Formula; Space group; Case; Method; Remark; Result
C out-diffusion at the Ir(111) surface; -; 1.7 C/nm², most stable site at 2.15–4.3 Å depth → most stable site at depth ≤ 2.15 Å; BEEF-vdW on rescaled rev-vdW-DF2 geometries; -; overall energy barrier without zero-point correction 2.21 eV
amorphous WO3, OH coverage 4.1 nm⁻² (native WOx model); -; reaction O-H* + Ru(EtCp)(NC4H4) → O-Ru(EtCp)* + pyrrole (Ru(EtCp)(NC4H4) = (ethylcyclopentadienyl)(pyrrolyl)ruthenium), supercell area of 1.46 nm²; r2SCAN+rVV10; one patch of a glass that a learned potential made; "lower limit on the imaginary-mode wavenumber at the TS 59 cm-1; ZPE correction to the transition-state energy, relative to the separated reactants 0.08 eV"
I adlayer on the Co(0001) surface; -; A = 0.85 nm²; RPBE//rev-vdW-DF2; not checked against measurements; mean formation energy per adsorbate at 8.2 per nm², against I2(g) -0.88 eV
gas-phase insertion WH2Cp2 + SiCl2 → WH(SiHCl2)Cp2; -; -; ωB97X-D3(BJ); -; "ΔS of reaction at 1 bar and 298 K -173.1 J/(mol K); ΔZPVE from reactants to products 8.6 kJ/mol"
gas-phase dissociation IrCp(OH2)⁺ → IrCp + H2O⁺; -; -; ωB97M-V//ωB97X-D3(BJ); not checked against measurements; energy change on dissociation at 0 K 7.69 eV
electron-induced heterolytic cleavage TeHI → TeI⁺ + H⁻ in the gas phase; -; -; ωB97M-V//ωB97X-D3(BJ); not checked against measurements; thermochemical threshold Eth(0 K) 10.22 eV
gas-phase DEA pathway of MoCl(NH2) with MoCl⁻ as the ionic fragment and NH2 as the neutral fragment; -; -; CCSD(T)//ωB97X-D3(BJ); "not checked against measurements; a ground state's spin is unsure"; thermochemical threshold Eth(0 K) 2.22 eV
pair of neutral As and Tc atoms in vacuum; -; lowest electronic state found, classical scattering, repulsive part of the potential, vs. center-of-mass energy; scalar-relativistic r2SCAN; not checked against measurements; "momentum-transfer cross section at 100 eV 4.43 Å²; momentum-transfer cross section at 300 eV 2.81 Å²; momentum-transfer cross section at 1000 eV 1.51 Å²; momentum-transfer cross section at 3000 eV 0.810 Å²"
hydroxylated α-cristobalite SiO2(101) with 4.9 single silanols per nm²; -; reaction O-H* + SiH2I2 → O-SiH2I* + HI (first ligand exchange), surface supercell of 1.63 nm²; transition-state theory on ωB97M-V//r2SCAN+rVV10; r2SCAN+rVV10 missed its lab check on barriers; "log10 of the rate in s⁻¹ per unoccupied site for gas-phase reactant at 1 Torr crossing the barrier at 100 °C -4.0; log10 of the rate in s⁻¹ per unoccupied site for gas-phase reactant at 1 Torr crossing the barrier at 200 °C -3.2; log10 of the rate in s⁻¹ per unoccupied site for gas-phase reactant at 1 Torr crossing the barrier at 300 °C -2.7; log10 of the rate in s⁻¹ per unoccupied site for gas-phase reactant at 1 Torr crossing the barrier at 400 °C -2.3; lg(k/s⁻¹), adsorbed state → TS, at 100 °C 1.7; lg(k/s⁻¹), adsorbed state → TS, at 200 °C 3.8"
the reaction CHOH* → CH* + OH* on Mo(321); -; -; optB88-vdW//rev-vdW-DF2; not checked against measurements; reaction energy at infinite separation of the adsorbed species -2.32 eV
perovskite BaTiO3 with 1 Ti replaced by Sn in a supercell of 8 formula units; -; sp. gr. R3m, zero applied stress, pseudo-cubic basis with c ≥ b ≥ a; DFT (PBEsol); not checked against measurements; "a-axis lattice constant 4.008 Å; unit cell parameter b 4.008 Å; unit cell parameter c 4.008 Å; volume per f.u. 64.38 Å³; avg. ∠M–X–M (X = anion linking MX₆ octahedra) 173.3 degrees; maximum deviation of the cell angles from 90° 0.1 degrees"
Os (osmium); P6_3/mmc; interstitial H atom (H_i), P_H2 = 1 bar, solid solution only, compounds not considered; PBEsol on rescaled r2SCAN geometries; -; "common logarithm of the equilibrium H-to-host atom ratio in solid solution at 100 °C -12.9; common logarithm of the equilibrium H-to-host atom ratio in solid solution at 400 °C -8.6; common logarithm of the equilibrium H-to-host atom ratio in solid solution at 800 °C -6.7"
copper interstitial in amorphous Nb2O5; -; electron chemical potential at midgap; PBEsol on r2SCAN geometries; "not checked against measurements; a learned potential made the glass"; q of the most stable charge state 2 e
hydroxylated (-111) face of monoclinic-phase HfO2 bearing 2.3 terminal and 2.3 bridging OH groups per square nanometer; -; F atom (bonded to C, and to Hf of the surface) of intact adsorbed CF4, surface coverage 0.76 nm⁻²; r2SCAN ΔSCF on r2SCAN+rVV10 geometries; its lab check passed, but had no case like this; F 1s core-electron binding energy (CEBE) from the adsorbate-free substrate's vacuum level on a scale anchored to one measured line 694.43 eV
amorphous InGaZnO4 of low density (4.75 g/cm³); -; "O atom (bonded to 3 In; 3.28 Å from the defect) at interstitial H (charge -1; as a hydroxyl; nearest metals Zn at 2.4 Å, Zn at 2.4 Å, Zn at 2.5 Å, Zn at 2.5 Å and Ga at 2.6 Å)"; DFT (r2SCAN); "such values missed their lab check; a learned potential made the glass; it may ionize in a larger cell; metals trap two of the electrons, and in HSE06 such forms are almost never as stable as charge +1"; "oxygen-17 quadrupolar coupling C_Q 3.99 MHz; EFG tensor asymmetry 0.50"
uncovered (0001) face of ruthenium; -; "C atom (bonded to 3 H and Si; one of 3 alike) of intact adsorbed SiMe3(NMe2), surface coverage 0.99 nm⁻²"; RPBE ΔSCF on r2SCAN+rVV10 geometries; "its lab check passed, but had no case like this; the hole is probably overscreened in this small cell; a charge-transfer final state, so the main line may lie higher"; C 1s BE (vs. EF, one-point calibration to experiment) 285.04 eV